When gaseous SnCl3(NEt2) (name: trichloro(diethylamido)tin) is calculated with G0W0@ωB97X-D3(BJ)//ωB97X-D3(BJ) (remark: not checked against measurements), the ionization energy of occupied level 2, counted from the highest, degenerate levels grouped is 11.6 eV, the ionization energy of occupied level 3, counted from the highest, degenerate levels grouped is 11.8 eV, the ionization energy of occupied level 4, counted from the highest, degenerate levels grouped is 12.2 eV, the ionization energy of occupied level 5, counted from the highest, degenerate levels grouped is 12.7 eV, the ionization energy of occupied level 6, counted from the highest, degenerate levels grouped is 13.0 eV and the ionization energy of occupied level 7, counted from the highest, degenerate levels grouped is 13.1 eV.

We ran r2SCAN+rVV10 on the band of the antisymmetric deformation of CH3 bonded to C (2 modes per cell) at the reacting site after the step O-H* + SiMe3(OEt) → O-SiMe2(OEt)* + CH4 on α-cristobalite SiO2(101) slab bearing 4.9 single silanols (≡Si-OH) per square nanometer of surface (1.6 nm² cell) (remark: such values missed their lab check in r2SCAN+rVV10; the product may have lower forms) and found that its lower end of the band's harmonic frequency range is 1475 cm-1 and its harmonic wavenumber of the highest mode in the band is 1482 cm-1.

We ran HSE06 on an As dangling bond (backed by two Ga and one In) with O in place of the As near the interface of Al2O3 on In0.5Ga0.5As(110) (0.6 Å into the In0.5Ga0.5As from interface 1, the upper (110) face of In0.5Ga0.5As against Al2O3) (remark: one site in one model; one charge is only metastable; this method missed its lab check) and found that its +1/0 CTL relative to the In0.5Ga0.5As VBM is -0.54 eV.

We ran ωB97X-D3(BJ) on the gas-phase abstraction MoCl4 + SiCl3 → MoCl3 + SiCl4 and found that its Hirshfeld charge of Mo in the first product is 0.56 e, its Si–Cl internuclear separation for the new bond in the second-listed product is 2.02 Å, its Mayer bond order of the second product's new silicon–chlorine bond is 1.25 and its net charge on Si in the second product from Hirshfeld population analysis is 0.34 e.

We ran DD-PBE0 on HSE06 geometries on a Mg atom occupying an Al lattice site adjacent to a Zr atom occupying an Al lattice site (Mg_Al–Zr_Al) in wurtzite AlN (charge -1, spin 1/2, about Cs symmetry, nucleus: Zr with 5 N at 1.99 to 2.73 Å, part of the defect and with the most spin) (remark: not checked against measurements) and found that its ⁹¹Zr quadrupole coupling constant CQ is -26.0 MHz.

When an O atom (bonded to 3 Ga; 1.87 Å from the defect) at interstitial H (charge -1; as a hydroxyl; nearest metals Zn at 2.2 Å, Zn at 2.5 Å, Ga at 2.7 Å, Ga at 2.8 Å and Ga at 3.0 Å) in amorphous Ga-Zn oxide (Ga:Zn = 1:1) is calculated with r²SCAN (remark: not checked against measurements; a learned potential made the glass; metals trap two of the electrons; without the cell's charged background, about 0.2 eV higher per unit of positive charge; with the core hole its sign may differ), the initial-state O 1s core-level shift (CLS) from the mean O binding energy in the defect-free film is -0.25 eV and the initial-state chemical shift of the O 1s XPS binding energy from the same atom's defect-free value is -0.03 eV.

When an MFM capacitor at V = 0 (film: Pca21 ZrO2 (001), both electrodes: Ti (0001)) (8 cation planes thick, hcp Ti strained to fit the film, abrupt single-domain model, polarization counted from cubic fluorite) is calculated with r2SCAN+rVV10 (remark: not checked against measurements; the film became distorted at an interface), the out-of-plane electric field Ez inside the film (negative if antiparallel to P) is -1.9 MV/cm.

We ran LAK on r2SCAN geometries on an In atom (bonded to 5 O; 3.58 Å from the defect) at an O vacancy holding one H (charge +1; as H on metal; the missing O was bonded to 2 In and 1 Ga; nearest metals Ga at 1.7 Å, In at 2.2 Å, In at 2.3 Å, In at 3.6 Å and In at 3.7 Å) in a-In-Ga-O (cation ratio In:Ga = 1:1) (remark: such values missed their lab check, which had only other elements; a learned potential made the glass) and found that its quadrupole coupling constant C_Q of ¹¹⁵In is 142 MHz.

We ran rev-vdW-DF2//r2SCAN+rVV10 on the etch step (*Si)2(*SiH)SiH + H(g) → (*Si)2SiH2 + *SiH (H• breaking the Si-Si dimer bond; doped with P; P in place of a subsurface Si, two bonds from the site) on Si(100)-(2×1):H with one H per dimer atom (1.18 nm² cell) (remark: not checked against measurements; a state is metallic, and so sensitive to the k-mesh) and found that its product energy relative to the separated reactants at the best site found is -2.08 eV.

When a free-standing (110) slab of monoclinic (P21/c) Hf0.5Zr0.5O2 with 3 cation layers (Hf and Zr in alternate planes, bare) is calculated with r2SCAN+rVV10 (remark: not checked against measurements; it may have no barrier to the lower form; only metastable), the energy relative to the most stable structure found for this film is 127 meV per cation.

When an Y atom occupying a Zr lattice site adjacent to an O vacancy (Y_Zr–V_O) in monoclinic ZrO2 (space group P2_1/c) (charge 0, spin 1/2, on the O site with 3 Zr at a mean 2.09 Å, about C1 symmetry, nucleus: Y with 6 O at 2.16 to 2.29 Å, part of the defect, 4.08 Å from the atom with the most spin) is calculated with DD-PBE0 on HSE06 geometries, the spin density integrated over the atom's Voronoi cell is 0.144 electrons.

When interfacial Ag in the Cu(111)/Ti-TiN(111) coincidence interface (Ti-terminated TiN) (most stable interstitial site that displaces no host atom, one solute atom per 0.66 nm², matched at 4:3 surface cells, rotated by 30°, TiN strained by -2.4% and -2.4%) is calculated with r²SCAN (remark: not checked against measurements; an idealized interface, with no sites tried inside the TiN), the solute binding energy relative to a substitutional site in bulk Cu, negative if bound is 1.35 eV.